DFT results

r2SCAN-D4//ωB97X-D3(BJ) run on gaseous Ru(OAc)2⁻, doublet, anion of: bis(acetato)ruthenium finished: relative electronic energy of the quartet state (doublet = 0) = 0.15 eV
HSE06 ΔSCF on r2SCAN+rVV10 geometries run on Si(100)-(2×1):H with H–Si–Si–H dimers, C atom (in C11H21O2; bonded to 4 C; one of 2 alike) of reacted 2,2,6,6-tetramethyl-3,5-heptanedione (enol) (turned into C11H21O2 (with H from the slab, on Si)), adsorbed at an areal density of 0.42/nm² (remark: its lab check passed, but had no case like this; other products may be lower) finished: BE(C 1s) relative to E_vac of the surface prior to adsorption (single-line experimental calibration) = 289.58 eV
HSE06 on r2SCAN+rVV10 geometries run on La in place of Hf paired with a vacancy of O at the 180° domain wall on (010) in polar orthorhombic (Pca21) Hf0.5Zr0.5O2, with the tetragonal pattern reversed and the polar layers in register, which is locally Pbca, cations ordered in planes that alternate along c, charge +1, defect at (0, 0, 0) and (0.25, -0.25, 0.25) of the non-polar parent's cell, 3-fold O site, one defect per 53 Å² of wall, wall moving with oxygen crossing the cation plane (remark: not checked against measurements; the defect's form is only metastable; uncorrected for its images' field, which can attract the wall) finished: energy barrier for the domain wall to step through the defect in the easier direction = 0.764 eV, ΔE‡ of the domain-wall step through the defect, harder direction = 0.938 eV, highest overall energy barrier for domain-wall motion past the defect in the easier direction = 1.019 eV, E_a for domain-wall motion past the defect (overall, hard direction) = 1.083 eV
r2SCAN-D4//ωB97X-D3(BJ) run on reaction Ru(CO)3(OH2)(g) + e⁻ → Ru(CO)2(OH2)⁻(g) + CO⁺(g) + e⁻ (remark: not checked against measurements) finished: thermochemical onset at 0 K = 14.66 eV
r2SCAN with semicore states run on underdense amorphous InGaZnO4 of density 5.53 g/cm³, O atom (bonded to 2 In and 1 Ga at 1.80 to 2.27 Å), pristine structure from quench run 4 (remark: such values missed their lab check; a learned potential made the glass) finished: electric quadrupole coupling constant C_Q of the O-17 nucleus = 5.12 MHz
transition-state theory on ωB97M-V//r2SCAN+rVV10 run on hydroxylated monoclinic ZrO2(-111), with 4.5 bridging OH per nm², reaction O-H* + Ru(EtCp)2 → O-Ru(EtCp)* + EtCpH (Ru(EtCp)2 = bis(ethylcyclopentadienyl)ruthenium) at a full inhibitor layer of acetic acid (bound by AcOH + OH* → C2H3O2* + H2O; 4.5 per nm²), less one molecule per cell,, 1.33 nm² cell, gas at 10 Pa (remark: not checked against measurements; with estimated vibrations) finished: log10 of the net turnover frequency in s⁻¹ at 150 °C, neglecting competing reactions = -28.1, log10 of the net turnover frequency in s⁻¹ at 250 °C, neglecting competing reactions = -22.6, log10 of the net turnover frequency in s⁻¹ at 350 °C, neglecting competing reactions = -19.3
PBEsol on r2SCAN+rVV10 geometries run on Y dopant on the Al sublattice at the (21-30)-plane 180° domain wall in wurtzite AlN, IDB* wall with one kink per 2.5 unit cells, moving by kink propagation, q = 0, wall area per defect 123 Å² (remark: not checked against measurements) finished: energy barrier for the domain wall to step through the defect in the easier direction = 1.090 eV, ΔE‡ of the domain-wall step through the defect, harder direction = 1.115 eV, highest overall energy barrier for domain-wall motion past the defect in the easier direction = 1.498 eV, E_a for domain-wall motion past the defect (overall, hard direction) = 1.575 eV, pristine-wall migration barrier for the same area of wall = 1.397 eV
RPBE run on Ru_Cu substitutional defect at the Σ5 (310)[001] symmetric tilt GB in CuAl2 (θ), 1 solute atom per 0.91 nm² (remark: not checked against measurements) finished: segregation energy at the most stable site, relative to a substitutional site in bulk CuAl2 (negative = favorable segregation) = -0.05 eV
PBEsol ΔSCF on r2SCAN+rVV10 geometries run on bare (001) surface of C54-TiSi2, Cl atom (bonded to Ta) of intact adsorbed TaCl5, adsorbed at an areal density of 0.64/nm² (remark: its lab check passed, but had no case like this; the thin slab distorts; the surface is metastable, as it has a lower form; at best metastable, as a reacted form is lower; a charge-transfer final state, so the main line may lie higher) finished: Cl 2p3/2 core-electron binding energy (CEBE) from E_F on a scale anchored to one measured line = 197.50 eV
rev-vdW-DF2 run on N on an outer site of S in free-standing monolayer TiS3 (remark: a carrier spreads over the cell; not checked against measurements) finished: formation energy in the neutral charge state with gas-phase N2 and α-S as references = 1.59 eV
transition-state theory on rev-vdW-DF2//r2SCAN+rVV10 run on W(110) (clean surface), tricarbonyl(1,3-cyclohexadiene)ruthenium adsorbed, 10 Pa gas pressure, 1.13 nm² cell (remark: this method missed its lab check on desorption) finished: lg θ_eq for molecular adsorption at 250 °C, with no reactions considered = 0.0
PBEsol run on Ta_3 cluster on the clean RuO2(110) surface, best structure found, including reacted configurations (remark: an atom lies within the surface; it reacts with the surface, and a lower structure may well be missing; the slab's magnetism may be an artefact) finished: shortest intracluster Ta–Ta distance = 3.01 Å, shortest distance to a surface O atom = 1.81 Å, total Bader charge of the cluster = 7.33 e, Hirshfeld-partitioned net spin moment on the supported cluster = 0.0 Bohr magnetons, adhesion energy of the cluster to the support, without cluster relaxation energy (positive = attractive) = 30.74 eV
HSE06-D3(BJ)//r2SCAN+rVV10 run on clean GaN(10-10) surface, etch step COF2(g) → COF (on 1 Ga and 1 N) + F (on 1 Ga) (COF2 breaking its C-F bond), 0.99 nm² surface cell (remark: not checked against measurements; a barrierless path may exist; the path starts from an adduct; the saddle covers only a later part of the step) finished: energy barrier from the adsorbed reactants to the transition state = 0.53 eV, energy of the transition state with respect to the infinitely separated reactants = -1.61 eV
r2SCAN+rVV10 run on NEt3 adsorbed on TiN(111), with a full layer of O in the places of the next N, molecular adsorbate, areal density 1.08 nm⁻² (remark: not checked against measurements; an idealized termination; a bond of the surface opens) finished: ΔE_ads (negative means binding) = -1.28 eV
PW6B95-D3(BJ)//ωB97X-D3(BJ) run on encounter complex of NbBr5 and SiH2 preceding the gas-phase insertion that yields Nb(SiH2Br)Br4, in the singlet electronic state (remark: not checked against measurements) finished: enthalpy change from the free reactants at 298 K = -135.6 kJ/mol
RPBE//rev-vdW-DF2 run on SiH3Cl_ads → SiH2Cl_ads + H_ads on silicon-terminated NiSi2(111) finished: E_TS relative to the gas-phase reactant = 0.77 eV
PBEsol run on cobalt (space group #225), freestanding (100) thin film (t = 1.73 nm), 10-layer slab finished: relaxed interlayer distance between layers 1 and 2 from the top = 1.663 Å, relaxed interlayer distance between layers 2 and 3 from the top = 1.759 Å, relaxed interlayer distance between layers 3 and 4 from the top = 1.724 Å
r2SCAN run on amorphous oxide with a metal composition of In:Ga:Zn = 2:2:1, O atom (bonded to 2 In and 1 Ga; 1.73 Å from the defect) at interstitial H (charge +1; as a hydroxyl; nearest metals Ga at 2.2 Å, Ga at 2.5 Å, Ga at 2.7 Å, In at 2.8 Å and Ga at 3.3 Å) (remark: not checked against measurements; a learned potential made the glass; without the cell's charged background, about 0.2 eV higher per unit of positive charge; with the core hole its sign may differ) finished: initial-state O 1s core-level shift (CLS) from the mean O binding energy in the defect-free film = -0.30 eV, O 1s binding energy shift in the initial-state approximation, relative to the same atom without the defect = 0.35 eV
r2SCAN+rVV10 run on AlN(10-10), with one OH on each top Al and one H on each top N, after replacing 1.1 OH per nm² by Cl, 0.93 nm² surface cell (remark: the starting surface has a lower form) finished: valence band edge of the top half of the slab, referenced to the vacuum level = -7.26 eV, vacuum-referenced CBM projected on the upper half of the slab = -2.15 eV
rev-vdW-DF2 run on SiH3N(CH3)2* → N(CH3)2* + SiH3* reaction on nickel-terminated δ-Ni2Si(100) (axes b < a < c) (remark: not checked against measurements) finished: Δ_rE for separately adsorbed species = -0.28 eV
RPBE run on YPd (space group #63), axes a < c < b finished: length of lattice vector a = 3.781 Å, length of lattice vector b = 10.664 Å, lattice parameter c = 4.626 Å
r2SCAN-D4//ωB97X-D3(BJ) run on product complex of the gas-phase abstraction TiCpCl3 + CH3 → TiCpCl2 + CH3Cl, multiplicity: doublet (remark: not checked against measurements) finished: enthalpy change from the free reactants at 298 K = 2.5 kJ/mol
ωB97M-V without VV10//ωB97X-D3(BJ) run on gaseous YI2, name: yttrium diiodide finished: electric dipole moment = 2.43 D
LAK on r2SCAN geometries run on InGaZnO4 (space group R3m) with 6.25% Nb substitution on the Ga sublattice (7.7×10²⁰ cm⁻³), Ga and Zn ordered into separate layers, periodic C_1h impurity centers in the neutral charge state, lattice vectors from r2SCAN before doping, SOC off (remark: the same calculation in HSE06 missed its lab check; another form is close in energy, and other methods may prefer it) finished: Burstein–Moss shift of the undoped host at the same electron concentration in the rigid-band approximation = 0.979 eV, optical effective mass of the undoped host in the rigid-band approximation at the same electron concentration = 0.394 m0, unscreened ħω_p (undoped host, rigid bands, same electron concentration) = 1.64 eV
r2SCAN+rVV10 run on Cu(111) (clean surface), reaction [C6H6N]* + HfCpCl3 → Cl* + [C6H6N]Hf(C5H5)Cl2 (HfCpCl3 = trichloro(cyclopentadienyl)hafnium) at a full inhibitor layer of aniline (bound by aniline → C6H6N* + ½ H2; 5.4 per nm²), less one molecule per cell,, 1.48 nm² supercell (remark: not checked against measurements; a lower path may exist) finished: energy of the transition state with respect to the separated reactants = 2.04 eV, E_a from the adsorbed state = 2.59 eV
transition-state theory on r2SCAN+rVV10 run on otherwise H-covered 4H-SiC(11-20), reaction SiH3* → SiH2* + H* (decomposition of an adsorbed fragment; the group's H moves to a surface C atom that is bonded to its site) at two bonded surface atoms (Si-SiH3 and bare C), 1.07 nm² cell (remark: this method missed its lab check on barriers) finished: base-10 logarithm of the barrier-crossing rate constant in s⁻¹ at 1100 °C = 8.8, base-10 logarithm of the barrier-crossing rate constant in s⁻¹ at 1350 °C = 9.5, base-10 logarithm of the barrier-crossing rate constant in s⁻¹ at 1600 °C = 9.9
r2SCAN run on amorphous In-Ga-Zn oxide (In:Ga:Zn = 1:3:2), O atom (bonded to 1 In and 2 Ga at 1.85 to 2.28 Å), defect-free, quenched sample 4 (remark: such values missed their lab check; a learned potential made the glass) finished: electric quadrupole coupling constant C_Q of the O-17 nucleus = 5.14 MHz, EFG asymmetry parameter η = 0.51
transition-state theory on ωB97M(2)//PBE0-D3(BJ) run on gas-phase reaction SnMe3(OiPr) → SnHMe3 + Me2CO (remark: not checked against measurements) finished: log10 k∞ (s⁻¹) at 200 °C = -9.6, log10 k∞ (s⁻¹) at 300 °C = -5.7, log10 k∞ (s⁻¹) at 400 °C = -2.9
RPBE on rescaled r2SCAN geometries run on tantalum arsenide (space group #109), freestanding (112) thin film (t = 1.12 nm), 10-atomic-layer slab, asymmetrically terminated, topmost layer Ta (remark: functionals differ widely on its moments) finished: largest atomic moment, m_max = 0.51 Bohr magnetons, lowest site magnetic moment (largest moment taken as positive) = -0.01 Bohr magnetons, summed site magnetic moments Σm_i per 20-atom cell = 1.76 Bohr magnetons
RPBE//rev-vdW-DF2 run on CCC_ads on molybdenum (110) (remark: the same calculation in rev-vdW-DF2 missed its lab check) finished: formation energy relative to CH4(g) and H2(g) = 4.17 eV
r2SCAN+rVV10 run on (In,Nb)-codoped HfO2 in the non-polar Pbcn phase, with In on 3.12% and Nb on 3.12% of cation sites, stress-free, Hf30InNbO64 SQS supercell, one configuration (remark: not checked against measurements) finished: energy relative to the polar orthorhombic Pca2_1 phase = 57.1 meV per formula unit
transition-state theory on optB88-vdW//r2SCAN+rVV10 run on a-Si3N4 with an areal density of 4.3 per nm² for NH2 and 4.3 per nm² for NH, reaction imidazole → N2C3H3* + H* (by N-H scission, opening one of the surface's Si-N bonds), 10 Pa gas pressure, 1.16 nm² cell (remark: r2SCAN+rVV10 missed its lab check on sticking probabilities; its edge-sharing tetrahedra may be unusually reactive; one patch of a glass that a learned potential made; the slab has a lower form) finished: Arrhenius parameter E_a for the rate constant from the adsorbed state at 250 °C = 0.95 eV, lg(k/s⁻¹) for the reaction starting from the adsorbed state, 250 °C = 3.3, log10 k_r (reverse reaction, k_r in s⁻¹) at 250 °C = 5.4, lg(r_f / s⁻¹) per site, reverse reaction excluded, T = 250 °C = -0.9